Ag2AuBi [P4/mmm] by r2SCAN => electronic DOS at the Fermi energy 0.30 per eV per atom
SrPd3Al2 [P6/mmm] by r2SCAN => mean Bader effective charge Q_B of Sr 1.39 e, mean Bader effective charge Q_B of Pd -1.49 e, mean Bader effective charge Q_B of Al 1.54 e
MgCrPd14 [P4/mmm] by r2SCAN => nearest-neighbour bond length d(Cr–Pd) 2.74 Å, distance between nearest palladium atoms 2.74 Å, nearest-neighbour bond length d(Mg–Pd) 2.75 Å
TlBiCoCl6 [P312] by r2SCAN+U+rVV10 shifted to the HSE06 gap => refractive index at 589 nm (E ⊥ c) 2.01, refractive index n_c at 589 nm 1.97
Y3Pt4In7 [C2/m] by r2SCAN => DOS(E_F) (with SOC) 0.38 per eV per atom
RbNp(SO4)2 [P21/c] by r2SCAN shifted to the HSE06 gap => refractive index (589 nm, 23° from c) 1.65, 589 nm refractive index along an indicatrix axis inclined at 47° to a 1.67, refractive index n along [010] at λ = 589 nm 1.67
TlNpBr5 [C2/c] by r2SCAN+U => Tl 6s orbital occupancy per atom 2.0, occupied Tl 6s band center relative to the valence band maximum -3.48 eV, Tl 6p orbital occupancy per atom 0.7, Np 6d orbital occupancy per atom 2.2, Np 5f orbital occupancy per atom 3.8, occupied Np 5f band center relative to the valence band maximum -1.33 eV
Zr2NiZn6 [P-3m1] by r2SCAN => L* 79, a* value -1, colour coordinate b* 0.00, chroma in the CIE L*a*b* colour space 1
AgCl2 [C2/m] by r2SCAN+rVV10 => effective mass of electrons along the crystallographic c axis 2.2 m₀, electron effective mass m_e* along the b direction 3.8 m₀
V4CrAl [P2/m] by r2SCAN => distance between nearest aluminum atoms 2.54 Å, distance between nearest chromium atoms 2.54 Å, distance between nearest vanadium atoms 2.54 Å
Ca2NiIr2 [Immm] by r2SCAN => zz component of the Ca electric-field-gradient tensor in its principal axis system -3.18 ×10²¹ V/m², asymmetry parameter η of the Ca EFG tensor 0.61, size of the Ca NMR quadrupolar coupling C_Q 3.14 MHz, highest zero-field quadrupole resonance frequency of the Ca nuclei 0.645 MHz, zz component of the Ni electric-field-gradient tensor in its principal axis system 3.45 ×10²¹ V/m², asymmetry parameter η of the Ni EFG tensor 0.99
Sr3Ga2Ge2 [Immm] by r2SCAN => Ge 4p orbital occupancy per atom 3.7, centroid of the occupied Ge 4p PDOS (E_F = 0) -2.10 eV